Task: estimate the DFT-HSE06 result for an aluminum–lanthanum defect pair (Al_Zr–La_Hf) in ordered Hf0.5Zr0.5O2 (Pc, no. 7) (polar orthorhombic phase, Hf and Zr in alternate (001) planes, charge -1, spin 1/2, about C1 symmetry, nucleus: Hf with 7 O at 2.05 to 2.20 Å, 3.27 Å from the atom with the most spin) (remark: this charge is never the stable one).
Answer: Voronoi spin population of the atom -0.005 electrons and d-projected spin magnetization within the atom's PAW sphere -0.004 electrons

Task: estimate the DFT-HSE06 result for a manganese–vacancy defect pair (Mn_Ga–V_Ga) in wurtzite GaN (most stable configuration of each charge state) (remark: the spin is unsure; not checked against measurements).
Answer: acceptor ionization energy (0/−) 1.46 eV, pressure coefficient of the (0/-1) charge transition level with respect to the valence band edge -4 meV/GPa and pressure coefficient of E_C − ε(0/-1) 42 meV/GPa

Q: What does HSE06 on r2SCAN+rVV10 geometries give for Hf/C co-doped Al0.75Sc0.25N (2.08% Hf on metal sites, 2.08% C on anion sites) constrained to the flat-layered hexagonal geometry (cell and ions relaxed to zero stress, single Al35Sc12HfCN47 SQS cell) (remark: not checked against measurements)?
A: The total energy relative to the wurtzite structure is 101.6 meV per formula unit.

Q: What does DFT-PBEsol give for Y/P co-substituted Pca2₁ HfO2 (Y on 3.12% of cation sites, P on 3.12% of cation sites) (at zero stress, one Hf30YPO64 SQS realization, spatially uniform switching, roles of polar and spacer layers exchanged) (remark: not checked against measurements; another path to the same state is lower)?
A: The energy barrier for polarization reversal is 89.4 meV per formula unit.